DFT results

PdNiGeSi [Pmn21], +0.5% biaxial strain in the (100) plane by PBE → maximum first-shell bond length around palladium 2.842 Å, strain component in the direction normal to (100) -0.829 %
Fe3CoPdNi intermetallic [Amm2], uniaxial [001] strain of -1.5% by PBEsol → maximum first-shell bond length around palladium 2.585 Å, mean transverse strain ε_trans 0.625 %
Ba2Pt5Pd5 intermetallic [Cmmm] by PBEsol → maximum first-shell bond length around palladium 2.725 Å
Co3Pd [Imm2], -2% uniaxial strain along [100] by PBEsol → maximum first-shell bond length around palladium 2.568 Å, mean transverse strain ε_trans 0.575 %
Ru3PtPdNi intermetallic [Pmm2] by PBE → maximum first-shell bond length around palladium 2.790 Å
PdSeS [P21/c], (010) biaxial strain, ε = -1.6% by PBEsol → maximum first-shell bond length around palladium 2.422 Å, strain component in the direction normal to (010) 3.425 %
Li2Pt7Pd7 [C2], +1% biaxial strain in the (001) plane by PBEsol → maximum first-shell bond length around palladium 2.763 Å, strain component in the direction normal to (001) -0.815 %
PdNi3 [Cmmm] by PBEsol → maximum first-shell bond length around palladium 2.572 Å
PtPdSe4 [P21/c], -3% biaxial strain in the (010) plane by PBEsol → maximum first-shell bond length around palladium 2.444 Å, strain component in the direction normal to (010) 0.901 %
PdAsSe [Immm], at 10 GPa by PBE+D3(BJ) → maximum first-shell bond length around palladium 2.782 Å, ΔV/V_0 -7.596 %
Fe9CoPtPd intermetallic [Pm], uniaxial [001] strain of +1.6% by PBEsol → maximum first-shell bond length around palladium 3.213 Å, mean transverse strain ε_trans -0.567 %
CoPdSbAs [Pmm2], (001) biaxial strain, ε = -1.2% by r²SCAN → maximum first-shell bond length around palladium 2.770 Å, strain component in the direction normal to (001) 1.428 %
Pd2GeSi [Pmc21], -2% uniaxial strain along [001] by PBEsol → maximum first-shell bond length around palladium 2.919 Å, mean transverse strain ε_trans 0.675 %
Pt3Pd intermetallic [Cmmm] by PBEsol → maximum first-shell bond length around palladium 2.769 Å
Fe2CoPdNi4 intermetallic [C2/m], uniaxial [010] strain of +1.5% by PBE → maximum first-shell bond length around palladium 2.580 Å, mean transverse strain ε_trans -0.539 %